* W(110)-(2×1) with 0.5 ML of O in threefold hollow sites, Cl atom (bonded to 3 W of the surface) of the adsorbed product of the step MoO2Cl2 → MoO2Cl* + Cl*, coverage = 0.88/nm2: RPBE ΔSCF on r2SCAN+rVV10 geometries (remark: its lab check passed, but had no case like this; the product may have lower forms) binding energy of the Cl 2p3/2 photoemission line (zero at the Fermi level, calibrated using one measured line) 199.24 eV
* surface-hydroxylated (0001) α-Al2O3 (areal density of bridging OH = 15.3 nm⁻²), Cl atom (in Cl2Si; bonded to Si; accepting an H bond from O; Cl-Si 2.23 Å) of the adsorbed product of the step O-H* + O-SiCl3* → (O)2SiCl2* + HCl (earlier: SiCl4 binds at O-H and loses Cl as HCl), coverage = 0.73/nm2: PBEsol ΔSCF on r2SCAN+rVV10 geometries (remark: its lab check passed, but had no case like this; the product may have lower forms) Cl 2p3/2 BE (vs. E_vac of the adsorbate-free surface, one-point calibration to experiment) 202.69 eV
* amorphous HfO2 with 6.7 F atoms/nm², Cl atom (bonded to 2 Hf of the surface) of reacted Si2Cl6 (split into Cl5FSi2 (with F from the slab, on Hf) and Cl (on Hf)), coverage = 0.84/nm2: HSE06 ΔSCF on r2SCAN+rVV10 geometries (remark: its lab check passed, but had no case like this; one small patch, and a learned potential made the glass; the surface is metastable, as it has a lower form; other products may be lower) Cl 2p3/2 BE (vs. E_vac of the adsorbate-free surface, one-point calibration to experiment) 204.61 eV
* bare Ta(110), Cl atom (bonded to Mo) of intact adsorbed MoCl5, coverage 0.81 per nm²: RPBE ΔSCF on r2SCAN+rVV10 geometries (remark: its lab check passed, but had no case like this; at best metastable, as a reacted form is lower; a charge-transfer final state, so the main line may lie higher) binding energy of the Cl 2p3/2 photoemission line (zero at the Fermi level, calibrated using one measured line) 197.45 eV
* uncovered (111) face of In2O3 in its bixbyite form, Cl atom (in Cl4Ta; bonded to Ta; one of 2 alike) of reacted TaCl5 (split into Cl4Ta (on In and O) and Cl (on In)), coverage = 0.56/nm2: PBEsol ΔSCF on r2SCAN+rVV10 geometries (remark: its lab check passed, but had no case like this; other products may be lower) Cl 2p3/2 BE (vs. E_vac of the adsorbate-free surface, one-point calibration to experiment) 203.87 eV
* hydrogen-free diamond(100) (2×1) symmetric-dimer surface, Cl atom (bonded to C of the surface) of reacted BCl3 (split into BCl2 (on C) and Cl (on C)), coverage = 0.99/nm2: HSE06 ΔSCF on r2SCAN+rVV10 geometries (remark: its lab check passed, but had no case like this; other products may be lower) Cl 2p3/2 BE (vs. E_vac of the adsorbate-free surface, one-point calibration to experiment) 205.17 eV
* clean Mo(110) surface, Cl atom (bonded to Si, and to Mo of the surface; one of 2 alike) of intact adsorbed SiMeCl3, coverage = 0.89/nm2: RPBE ΔSCF on r2SCAN+rVV10 geometries (remark: its lab check passed, but had no case like this; at best metastable, as a reacted form is lower) binding energy of the Cl 2p3/2 photoemission line (zero at the Fermi level, calibrated using one measured line) 200.57 eV
* Ir(111)-(2×2) with 0.25 ML of O in fcc sites, Cl atom (bonded to W; Cl-W 2.30 Å) of intact adsorbed WOCl4, coverage = 0.98/nm2: r2SCAN ΔSCF on r2SCAN+rVV10 geometries (remark: its lab check passed, but had no case like this; partly dissociated, with a bond stretched by over 18%; at best metastable, as a reacted form is lower; a bond of the surface opens) binding energy of the Cl 2p3/2 photoemission line (zero at the Fermi level, calibrated using one measured line) 197.63 eV
* hydrogen-passivated Si(110) surface with one H per outermost Si atom, Cl atom (bonded to Si of the surface; one of 2 alike) of reacted Cl2 (split into 2 × Cl (on Si)), coverage = 0.80/nm2: HSE06 ΔSCF on r2SCAN+rVV10 geometries (remark: other products may be lower) Cl 2p3/2 BE (vs. E_vac of the adsorbate-free surface, one-point calibration to experiment) 203.90 eV
* p(2×2) asymmetric-dimer reconstruction of clean Ge(100), Cl atom (bonded to Ge of the surface) of reacted PCl3 (split into Cl2P (on Ge) and Cl (on Ge)), coverage = 0.78/nm2: HSE06 ΔSCF on r2SCAN+rVV10 geometries (remark: its lab check passed, but had no case like this; other products may be lower) Cl 2p3/2 BE (vs. E_vac of the adsorbate-free surface, one-point calibration to experiment) 203.05 eV
* uncovered (111) face of Y2O3 in its bixbyite form, Cl atom (bonded to Mo, and to Y of the surface; Cl-Mo 2.67 Å, Cl-surface Y 2.77 Å) of intact adsorbed MoO2Cl2, coverage = 0.52/nm2: PBEsol ΔSCF on r2SCAN+rVV10 geometries (remark: its lab check passed, but had no case like this; partly dissociated, with a bond stretched by over 18%; at best metastable, as a reacted form is lower) Cl 2p3/2 BE (vs. E_vac of the adsorbate-free surface, one-point calibration to experiment) 203.44 eV
* pristine AlN(10-10), Cl atom (in Cl4Si2; bonded to Si, and to Al of the surface; one of 2 alike) of reacted Si2Cl6 (split into Cl4Si2 (on Al and N) and 2 × Cl (on Al)), coverage = 1.08/nm2: PBEsol ΔSCF on r2SCAN+rVV10 geometries (remark: its lab check passed, but had no case like this; other products may be lower) Cl 2p3/2 BE (vs. E_vac of the adsorbate-free surface, one-point calibration to experiment) 205.48 eV
* TiO2(001) (anatase, hydroxylated, terminal OH at 4.7 nm⁻²), Cl atom (bonded to Si, and to Ti of the surface; accepting an H bond from O; one of 2 alike) of intact adsorbed Si(nPr)Cl3, coverage = 0.78/nm2: r2SCAN ΔSCF on r2SCAN+rVV10 geometries (remark: its lab check passed, but had no case like this; the real surface's full reconstruction is left out) Cl 2p3/2 BE (vs. E_vac of the adsorbate-free surface, one-point calibration to experiment) 204.44 eV
* bare CoSi2(111), ending in a Si-Co-Si trilayer, Cl atom (in Cl2OW; bonded to W) of reacted WOCl4 (split into Cl2OW (on Co and Si), Cl (on Si) and Cl (on Co and Si)), coverage 0.91 per nm²: PBEsol ΔSCF on r2SCAN+rVV10 geometries (remark: its lab check passed, but had no case like this; other products may be lower) binding energy of the Cl 2p3/2 photoemission line (zero at the Fermi level, calibrated using one measured line) 198.02 eV
* clean (100) facet of the cubic polymorph of TaN (distorted structure), Cl atom (bonded to Ta of the surface) of the adsorbed product of the step MoO2Cl2 → MoO2Cl* + Cl*, coverage = 0.65/nm2: PBEsol ΔSCF on r2SCAN+rVV10 geometries (remark: its lab check passed, but had no case like this; the thin slab distorts; the surface is metastable, as it has a lower form; the program warned about the relaxation's electronic state; the slab is probably too thin, so it may be 0.4 eV off; the product may have lower forms) binding energy of the Cl 2p3/2 photoemission line (zero at the Fermi level, calibrated using one measured line) 198.24 eV
* clean Co(0001) surface, Cl atom (bonded to B, and to Co of the surface; one of 3 alike) of intact adsorbed BCl3, coverage = 1.19/nm2: RPBE ΔSCF on r2SCAN+rVV10 geometries (remark: its lab check passed, but had no case like this; at best metastable, as a reacted form is lower) binding energy of the Cl 2p3/2 photoemission line (zero at the Fermi level, calibrated using one measured line) 199.17 eV